Calculated properties

| compound | space group | case | theory | remark | result |
|---|---|---|---|---|---|
| bare (0001) β-Si₃N₄ | - | surface Si atom (bonded to 3 N, and to O of the adsorbate; 0.2 Å below the adsorbate-free surface's top heavy atom) beside reacted HCOOH (split into OH (on Si) and CHO (on N and Si)), adsorbed at an areal density of 0.67/nm² | PBEsol ΔSCF on r2SCAN+rVV10 geometries | its lab check passed, but had no case like this; the surface is metastable, as it has a lower form; other products may be lower | Si 2p3/2 binding energy (referenced to the vacuum level of the adsorbate-free surface, calibrated to one measured line) 107.79 eV; Si 2p3/2 binding energy shift relative to the substrate peak 1.07 eV |
| a-InGaZnO (In:Ga:Zn = 5:1:6) | - | O atom (bonded to 3 In and 1 Zn; 3.70 Å from the defect) at an O vacancy holding two H (charge 0; as two H on metals; the missing O was bonded to 1 In and 2 Zn; nearest metals Zn at 1.9 Å, In at 2.1 Å, Zn at 2.1 Å, Zn at 2.8 Å and Zn at 3.0 Å) | LAK on r2SCAN geometries | such values missed their lab check; a learned potential made the glass; includes a lasting rearrangement of the glass | oxygen-17 quadrupolar coupling C_Q 2.63 MHz |
| cubic ordered Mg₀.₇₅Cd₀.₂₅Te | #215 | Ir_Cd, ordered phase of the alloy, optimal growth conditions for incorporation, chemical potentials of 0 eV (Ir) and -0.52 eV (Cd) relative to their elemental references | r2SCAN+rVV10 with HSE06 band edges | not checked against measurements | defect formation energy of the +2 charge state for EF at the valence band edge 1.82 eV; defect formation energy of the +1 charge state for EF at the valence band edge 2.10 eV; defect formation energy of the 0 charge state for EF at the valence band edge 2.91 eV; defect formation energy of the -1 charge state for EF at the valence band edge 5.03 eV; defect formation energy of the -2 charge state for EF at the valence band edge 7.84 eV; defect formation enthalpy with the Fermi energy at midgap 2.91 eV |
| reaction Ru(C6H6)(chd)* → Ru(cyclo[CCHCHCHCHCH])(chd)* + H* on Al-terminated RuAl(100) precovered with 1.2 chd per nm² | - | 1.61 nm² cell, chd: 1,3-cyclohexadiene | harmonic transition-state theory on r2SCAN+rVV10//rev-vdW-DF2 | the same calculation in rev-vdW-DF2 missed its lab check on clean surfaces' barriers; the barrier may be too low, as DFT didn't follow the whole path; may be too fast, as any rise to the separated fragments isn't counted | log10(kf/s⁻¹) at 200 °C 3.7; log10(kf/s⁻¹) at 300 °C 5.1; log10(kf/s⁻¹) at 400 °C 6.1 |
| metal-ferroelectric-metal stack of (111)-oriented Pca2_1 Hf₀.₅Zr₀.₅O₂ and Ir(111) electrodes at zero bias | - | 6 cation planes thick, ordered alloy, fcc Ir strained to fit the film, abrupt single-domain model, polarization counted from cubic fluorite, with 1 O added for each outermost cation at its top interface | PBEsol with a finer k-mesh on r2SCAN+rVV10 geometries | not checked against measurements | energy difference between polarization states (up minus down) -1.05 J m⁻² |
| a shorted capacitor of polar (Pca21) HfO2 (111) between Ru(0001) electrodes | - | 6 cation planes thick, hcp Ru strained to fit the film, abrupt single-domain model, polarization counted from cubic fluorite, with 1/2 N added for each outermost cation at its top interface, polarized toward the top interface | LDA on r2SCAN+rVV10 geometries | the same calculation in HSE06 missed its lab check | electron injection barrier at the electrode from which the polarization points away 1.80 eV; φBn at the interface where P points from the film into the electrode 2.11 eV; depth of the valence-band maximum below the electrode Fermi level (P away from the interface) 2.51 eV; Schottky barrier for holes ΦBp (P toward the contact) 2.20 eV |
| cubic TaC (tantalum monocarbide) | #225 | K_Ta | optB86b-vdW on r2SCAN geometries | not checked against measurements | solution energy of K relative to bulk K and bulk Ta 6.48 eV |
| amorphous SiO2 with 4.1 OH per nm² | - | band of the symmetric N-C stretch of CH3 bonded to N (one mode per cell) at the reacting site before the step O-H* + (O)2Hf(C5H5)(NMe2)* → (O)3Hf(C5H5)* + HNMe2 (earlier: HfCp(NMe2)3 binds at O-H and loses NMe2 as HNMe2, then the grafted group loses NMe2 as HNMe2 to another O-H), 1.5 nm² cell | PBEsol | not checked against measurements; one small patch, and a learned potential made the glass; rough, from few k-points | sum of the two in-plane components of the infrared intensity per cell 230 km/mol |
| aluminum-doped ZrO₂, monoclinic P21/c polymorph, 12.5% cation-site substitution, 3.12% of O sites vacant as compensation | - | on a (111) polar-phase template at +2% epitaxial strain, in its own energetically favored orientation, one Zr₂₈Al₄O₆₂ quasirandom configuration | LDA | not checked against measurements | minimum pseudocubic lattice parameter 4.875 Å; intermediate axis length of the pseudocubic unit cell 5.048 Å; pseudocubic long-axis length 5.289 Å |
| aqueous Si-Br bond hydrolysis in the halogen-etched Si model cluster Si(SiH₃)₃-Br | - | microsolvated by 4 additional waters, in pure water, direct adduct-free channel, not the lowest channel located | r2SCAN-D4/SMD//B3LYP-D4 | this method missed its lab check; rough, as a constrained structure stands in for a saddle | Gibbs free energy barrier at 25 °C (largest rise from the reactants or any preceding minimum) 37.9 kJ mol⁻¹ |
| Pca2₁ HfO₂ with Mg on 3.12% and Mo on 3.12% of the cation sites | - | σ = 0, Hf₃₀MgMoO₆₄ SQS (one configuration), homogeneous P reversal through Pbcm, O anions traversing the metal planes | r2SCAN | the same calculation in r2SCAN+rVV10 missed its lab check; real films switch at far lower fields | intrinsic coercive field from max. dE/dP along the path, forward switching 18.7 MV/cm; intrinsic coercive field from the maximum slope of the switching path, backward 18.9 MV/cm |
| regular As-As bond with added NH near the interface of Al2O3 on As-terminated GaAs(001) | - | top interface Al₂O₃/GaAs(001) with As termination, no. 1, 1.0 Å on the GaAs side | HISS | one site in one model; a lower structure may be missing; the passivant doesn't stay bonded at the defect; includes a wider rearrangement of the stack; not checked against measurements | passivation reaction energy (negative if exothermic) exchanging atoms with N₂ molecules and H₂ molecules at a Fermi level at mid-gap of GaAs -1.33 eV; passivation reaction energy (negative if exothermic) from NH3, releasing H2 (Fermi level at mid-gap of GaAs) -0.10 eV |
| amorphous SiOₓ with x = 1.5 (modelled as Si44O66) | - | reaction Si-Si + H2 → Si-H + H-Si of one molecule with one Si-Si bond, at one 2.41 Å bond picked as typical, with the attacked Si bonded to 4 Si, and the leaving Si to 2 O and 2 Si at angles of 102°, 110° and 118° to the bond | r2SCAN+rVV10 | this method missed its lab check on reaction energies; the glass is a bond-switching model | product-state energy with the free molecule plus empty glass as the zero of energy (negative = more stable) 0.59 eV |
| a-InGaZnO (In:Ga:Zn = 3:2:1) | - | H atom (neighbours Ga at 1.65 Å (which has 3 O), Zn at 1.83 Å (3 O); nearest O at 2.57 and 2.65 Å) at an O vacancy holding two H (charge +2; as one H on metal and a hydroxyl; the missing O was bonded to 2 In, 1 Ga and 1 Zn; nearest metals Zn at 1.8 Å, Ga at 1.9 Å, In at 2.8 Å, In at 2.8 Å and In at 3.2 Å) | r2SCAN | such values missed their lab check, which had only other elements; a learned potential made the glass | nuclear quadrupole coupling constant C_Q of ²H 0.076 MHz; asymmetry parameter η of the electric field gradient tensor 0.11 |
| diamond (carbon) | - | Y_C, charge state 0, total spin 1/2, point group approx. Cs | PBEsol on HSE06 geometries | - | integrated spin density summed over all C sites 0.87 electrons; integrated spin density summed over all Y sites 0.13 electrons |
| amorphous oxide of Ga and Zn in the atomic ratio 1:2 | - | Zn atom (bonded to 3 O and 1 H; to 4 O without the defect; 1.68 Å from the defect) at interstitial H (charge -1; as H on metal; nearest metals Zn at 1.6 Å, Zn at 1.7 Å, Zn at 2.9 Å, Zn at 3.1 Å and Ga at 3.2 Å) | r2SCAN | not checked against measurements; a learned potential made the glass; usually not the lowest form at this charge; without the cell's charged background, about 0.2 eV higher per unit of positive charge; with the core hole its sign may differ | Zn 1s BE shift (initial state only) vs. mean Zn BE of the defect-free film -0.17 eV; initial-state ΔBE(Zn 1s) vs. the same atom without the defect 0.01 eV |